DFT results

Sr₂WO₅ (C2/c, No. 15)
functional: r2SCAN meta-GGA
hydrostatic bulk modulus: 92.4 GPa

Hf₂PdCu₃ (P4mm, No. 99)
functional: r2SCAN meta-GGA
hydrostatic bulk modulus: 154 GPa

monoclinic double perovskite Sr₂InNbO₆
functional: r2SCAN meta-GGA
hydrostatic bulk modulus: 159 GPa

Ba3NbAs3O (Pnma)
functional: r2SCAN+rVV10
hydrostatic bulk modulus: 41.2 GPa

VWNi₆ (Pmm2, No. 25)
functional: r2SCAN meta-GGA
hydrostatic bulk modulus: 253 GPa

Ba₅Pt₂Ge (I4/mcm, No. 140)
functional: r2SCAN meta-GGA
hydrostatic bulk modulus: 29.4 GPa

Ba₂Sr₆RhPt (Fm3̄m, No. 225)
functional: r2SCAN meta-GGA
hydrostatic bulk modulus: 20.5 GPa

NaNbO3 (R3c)
functional: r2SCAN meta-GGA
hydrostatic bulk modulus: 119 GPa
experiment: NaNbO3 (Pbcm): bulk modulus 157.5 GPa (298 K)

AuInS₂ (P6₃/mmc, No. 194)
functional: r2SCAN meta-GGA
hydrostatic bulk modulus: 58.8 GPa

Ca₃Ni₆Si₂ (Im3̄m, No. 229)
functional: r2SCAN meta-GGA
hydrostatic bulk modulus: 105 GPa

LaIr2Ga9 (P6/mmm)
functional: r2SCAN meta-GGA
hydrostatic bulk modulus: 93.1 GPa

Ba4Ta2O9 (P63/m)
functional: r2SCAN meta-GGA
hydrostatic bulk modulus: 81.2 GPa

Zr₃Zn₃O (Fd3̄m, No. 227)
functional: r2SCAN meta-GGA
hydrostatic bulk modulus: 135 GPa

Sr₁₀Si₆F (I4̄2m, No. 121)
functional: r2SCAN meta-GGA
hydrostatic bulk modulus: 36.7 GPa

CsWSbO₆ (Ima2, No. 46)
functional: r2SCAN meta-GGA
hydrostatic bulk modulus: 120 GPa

Y4IrSi3 (Pmm2)
functional: r2SCAN meta-GGA
hydrostatic bulk modulus: 95.1 GPa